{"formula": "SnHfV2S8", "sg": "P2/m, No. 10", "xc": "HSE06+D3(BJ)", "remark": "doubtful: the cell isn't fully relaxed", "D(E) averaged from about 0.4 eV below to about 0.4 eV above EF [states/eV per atom]": 0.116, "spin polarisation in the vicinity of the Fermi level [%]": 43.03, "maximum local spin moment [μB]": 1.169}
{"formula": "Al3GaN2AsP", "sg": "Cm, No. 8", "xc": "N12", "D(E) averaged from about 0.4 eV below to about 0.4 eV above EF [states/eV per atom]": 0.158, "formation energy referenced to the Cmm2 phases of Al3GaN2As2 and Al3GaN2P2 [meV atom⁻¹]": 6.756}
{"formula": "Ni6In5Sn", "sg": "R32, No. 155", "case": "+1.5% [0001]/[1-100] shear strain", "xc": "HSE06", "D(E) averaged from about 0.4 eV below to about 0.4 eV above EF [states/eV per atom]": 0.349, "elastic strain energy [meV atom⁻¹]": 0.591, "shear stress τ [GPa]": 0.750}
{"formula": "Ga2BiSbS4", "sg": "P2, No. 3", "xc": "r2SCAN+rVV10", "D(E) averaged from about 0.4 eV below to about 0.4 eV above EF [states/eV per atom]": 0.114}